First-principles data

According to HSE06, the (110) surface of tetragonal Br₄ITl₅ (I4/mmm) (10.0 Å thick film) has an electron affinity of 2.6 eV. According to GGA-PBEsol, rhombohedral InLaNi₂ (R3̄m) has a volume of 19 Å³ per atom. At the DD-r2SCANH level, trigonal BiCl₆CsMn (P312) shows a calculated widest gap near the Fermi level of 6.395 eV, a calculated gap between filled and empty levels of 6.395 eV and a largest spin moment on one atom of 4.674 μB. At the r2SCAN+SOC level, the Va_Pd× defect (site 2 of 4) in monoclinic Cu₃Pd₇ (C2/m) (30-atom simulation cell, Pd-rich chemical potentials) (remark: doubtful: it includes the strain energy of another functional's geometry) shows a defect formation energy of 1.3 eV. At the MS0 level, the (112̄0) surface of rhombohedral Mg₂STe₄Zn₃ (R3m) (4.3 Å thick film) shows an electron affinity of 2.7 eV. According to HSE06, the (101̄1) surface of ilmenite-type zinc metatitanate (8.4 Å thick film) has a mean distance to the nearest neighbour of 1.849 Å, a distance between the film's outermost nuclei of 7.863 Å and a shortest distance between two atoms of 1.723 Å. According to SevenNet-0 (machine-learned potential), the Sb_Se defect (site 4 of 4) in monoclinic S₄Se₄TaW₃ (Cm) (site fraction 1/8) (remark: doubtful: it includes the strain energy of another functional's geometry) has a substitution energy of 1.1 eV. According to optB88-vdW, Fe substituting for Ge in GeSb2Te4 (R3m) (1 in 4) (remark: doubtful: it includes the strain energy of another functional's geometry) has a substitution energy of 1.5 eV. At the HSE06 level, the (001) surface of orthorhombic LaLiSn₂ (Cmcm) (11.3 Å thick film) shows a work function of 3.8 eV. At the HSE06 level, the Ge_Ga× defect (4-fold site) in orthorhombic Ga₃GeSr₂Zn₄ (C222) (30-atom host supercell, chemical potentials taken from the elemental phases) (remark: doubtful: it includes the strain energy of another functional's geometry) shows a defect formation energy of 0.1 eV. At the GGA-PBEsol level, the Mg_Na defect in trigonal GaNaSi (P3̄m1) (site fraction 1/18) shows a calculated gap between filled and empty levels of 0.000 eV. According to r²SCAN, the P_O defect (site 7 of 8) in triclinic Ca₂O₈Ru₃ (P1) (site fraction 1/16) has a lattice constant a of 5.061 Å, a lattice constant b of 6.152 Å, a lattice constant c of 6.395 Å, a mean distance from the doped site to its 2 nearest neighbours of 2.191 Å and a change in volume per atom of 2.368 %. According to GGA-PBEsol, the Hf_V defect (next to 2 Ti, 3 V and 9 W) in trigonal Ti₂V₅W₅ (P3m1) (site fraction 1/15) has a substitution energy of 0.5 eV. According to r2SCAN+rVV10, cubic dititanium carbide has a density of states within about 0.4 eV of the Fermi level of 0.494 states/eV per atom. According to HSE06, orthorhombic AlGaMo₄W₂ (Pmmm) has a bulk modulus of 260 GPa. At the WC level, the (110) surface of cubic CoGeMnTi (F4̄3m) (8.1 Å thick film) shows a largest spin moment on one atom of 2.824 μB. At the GGA-PBEsol level, the (001) surface of orthorhombic Ba₅P₄ (Cmce) (4.2 Å thick film) shows a calculated smallest direct gap of 0.547 eV. According to r2SCAN+rVV10, rhombohedral BiGeScTe₄ (R3m) has a volume of 31 Å³ per atom. According to r2SCAN+rVV10+SOC, the Si_Al defect in tetragonal Al₄BaZn₃ (P4/mmm) (site fraction 1/16) has a density of states within about 0.4 eV of the Fermi level of 0.306 states/eV per atom. At the HSE06 level, a neutral Sb vacancy (5-fold site) in Sr3Pd4Sb4 (Immm) (33-atom cell, from the pure elements) (remark: doubtful: it includes the strain energy of another functional's geometry) shows a defect formation energy of 3.1 eV. At the PET-OMAD-S (machine-learned potential) level, a neutral Mg vacancy (14-fold site) in Mg4Zn3 (P6/mmm) (42-atom cell, Zn-rich) shows a defect formation energy of 0.6 eV. According to r²SCAN, Pb substituting for Si in Hf5Si3 (P63/mcm) (1 in 12) has a lattice constant a of 7.910 Å, a lattice constant c of 5.514 Å, a mean distance from the doped site to its 11 nearest neighbours of 2.985 Å and a change in volume per atom of 2.032 %. According to MS-B86bl, the (112̄0) surface of hexagonal Al₂C (P6₃/mmc) (9.3 Å thick film) has an ionization potential of 4.0 eV. According to MACE-MPA-0 (machine-learned potential), monoclinic GeK₂PbSe₄Sn (Cm) has an energy of formation of -0.7 eV per atom. At the TM level, triclinic Ge₃S₄Se₄Sn (P1) (remark: doubtful: it includes the strain energy of another functional's geometry) shows an energy of mixing from GeSeS and SnSeS in the Pc structure of 1.208 meV/atom. According to SCAN+rVV10, a neutral F vacancy in AgCu2BiF8 (I422) (24-atom cell) has a net spin moment of the cell of 3 μB and a largest spin moment on one atom of 0.751 μB. At the GGA-PBEsol level, rhombohedral AuCu₂Y₄Zn (R3̄m) shows a bulk modulus of 79 GPa. At the HSE12 level, the (100) surface of tetragonal BaO2 (I4/mmm) (15.1 Å film) shows an electron affinity of 1.2 eV. At the optPBE-vdW level, the (110) surface of tetragonal Pt₄Ta₃ (I4/mmm) (4.7 Å thick film) (remark: doubtful) shows a density of states within about 0.2 eV of the Fermi level of 0.673 states/eV per atom. According to r²SCAN, the In_Sn defect in orthorhombic CdPSbSn (I2₁2₁2₁) (site fraction 1/8) has a lattice constant a of 6.136 Å, a lattice constant b of 6.245 Å, a lattice constant c of 12.47 Å, a mean distance from the doped site to its 4 nearest neighbours of 2.698 Å and a change in volume per atom of -0.226 %. According to GGA-PBEsol, tetragonal Au₂BaBiSb (P4/nmm) has a volume of 27 Å³ per atom. According to r²SCAN, the (100) surface of triclinic Hf₂Sc₈Zr (P1̄) (15.8 Å thick film) has a surface energy of 1.3 J/m².